Simulation summary

[r2SCAN+rVV10] Re monomer on Cu(100) (remark: functionals disagree on its spin): energy change when the adatom swaps with a surface atom = -1.075 eV
[r2SCAN+rVV10] a single Zn adatom on Al(100): energy change when the adatom swaps with a surface atom = 0.333 eV
[RPBE] Cu monomer on Fe(100): energy change when the adatom swaps with a surface atom = 0.176 eV